H2MnO2, neutral oxygen vacancy defect in a sheet, supercell size: 35 atoms by RPBE (remark: not the ground state; doubtful) => ionization energy 2.44 eV
Al2B3N5 [C2, #5], neutral nitrogen vacancy defect (site 2 of 3), supercell size: 30 atoms by PBE0@PBE => theoretical widest gap near the Fermi level 2.252 eV, theoretical gap between filled and empty levels 1.863 eV, net spin moment of the cell 1 μB, largest spin moment on one atom 0.076 μB
SnGe3 [Cm, #8] by MACE-MPA-0 (machine-learned potential) => volume 26.2 Å³ per atom
HfTi4N5 [R-3m, #166], substitutional oxygen on the nitrogen site (site 2 of 3), 1 of 20 replaced by DFT-PBEsol => substitution energy -1.31 eV
SnSi3CGe3 [Cm, #8], (010) face, film thickness 3.8 Å by DFT-PBE => surface energy 0.61 J/m²
O3-KCrS2, (11-20) face, film thickness 7.2 Å by DFT (LDA) => electron affinity 3.31 eV
AgTaS3 [Cmcm], P substituting for S (4-fold site), 1 in 18 by DFT-PBEsol => density of states within about 0.4 eV of the Fermi level 0.150 states/eV per atom
NbWGe2Si2 [C2/m, #12], (100) face, film thickness 16.3 Å by r²SCAN+rVV10 => work function 4.36 eV
MgHfO3 [R-3, #148] by DFT (LDA) => volume 11.1 Å³ per atom
Ca3Hg3AsP2 [P-6] by revPBE+D3(BJ) (remark: doubtful: it includes the strain energy of another functional's geometry) => formation energy -0.62 eV per atom
hexagonal Pd2Si by DFT-r2SCAN => density of states within about 0.4 eV of the Fermi level 0.213 states/eV per atom
ScInN2, (11-20) surface slab, t ≈ 7 Å, outermost Sc atoms replaced with Y by DFT-PBE => ionization energy 4.14 eV
BeTe [F-43m], (110) surface, 9.9 Å film by DFT-PBEsol => ionization energy 5.28 eV
GeIBr, sheet by DFT-PBEsol => electron affinity 4.03 eV
NbSe2 [P63/mmc, #194], 2D sheet, 1-layer-thick film by PBE+D3(BJ) => formation energy -0.73 eV per atom
Pb2SeTe [R-3m], (11-20) surface, 6.8 Å film by DFT-PBE => surface energy 0.45 J/m²
CrSiTe3 [R-3], sheet, 1 layer by DFT (LDA) (remark: doubtful: it includes the strain energy of another functional's geometry) => formation energy -0.05 eV per atom
Hf2Se3Te [P21/m, #11], neutral hafnium vacancy defect (next to 6 Se), 24-atom host supercell, chemical potentials taken from the elemental phases by r²SCAN+rVV10 (remark: doubtful: it includes the strain energy of another functional's geometry) => formation energy 6.78 eV
Ba2P [R-3m, #166] by DFT-PBEsol => lattice constant a 4.575 Å, lattice constant c 23.92 Å, density 3.511 g/cm³, mean distance to the nearest neighbour 3.145 Å, shortest distance between two atoms 3.145 Å
Sc3RuC4 [Immm, #71], (100) face, film thickness 6.6 Å by PET-OMat-S (machine-learned potential) => surface energy 1.49 J/m²
SnSSe [Pm, #6], 2D sheet, 1-layer-thick film by HSE06@PBE => theoretical smallest direct gap 1.653 eV
In4AsP3 [P-43m] by revTPSS => theoretical band gap 0.30 eV
Ge2BiSbS5 [Cm] by DFT (LDA) => volume 22.7 Å³ per atom
Hf3ZrO8 [P1, #1] by revPBE (remark: doubtful: it includes the strain energy of another functional's geometry) => formation energy -3.50 eV per atom
Mn3Co3AsP2 [P-62m, #189] by revTPSS (remark: doubtful: it includes the strain energy of another functional's geometry) => formation energy -0.53 eV per atom
MoGeSi [I4mm, #107] by DFT-PBE => density of states within about 0.4 eV of the Fermi level 0.191 states/eV per atom
1T-SnSe2 [P-3m1, #164], 2D sheet, thickness of 3 layers by RPBE => electron affinity 5.11 eV; vs expt.: SnSe2 (P-3m1): electron affinity 5.18 eV (n-type)
α-CsSO2F [Pnma] by MACE-MPA-0 (machine-learned potential) => volume 25.2 Å³ per atom
Cd5MgS5Se [P31m] by DFT-r2SCAN => volume 25.5 Å³ per atom
Ge7C [Cm, #8] by PET-OMat-S (machine-learned potential) => bulk modulus 68 GPa
In3Sb3SeTe2S6 [Cm, #8] by MACE-MPA-0+D3(BJ) (machine-learned potential) => volume 25.1 Å³ per atom
Sc2TaNbO8 [P1, #1] by DFT-PBE => volume 11.3 Å³ per atom